When Mo3S8W in Cm is calculated with rev-vdW-DF2 (remark: doubtful: it includes the strain energy of another functional's geometry), the formation energy from the elements is -1.0 eV per atom.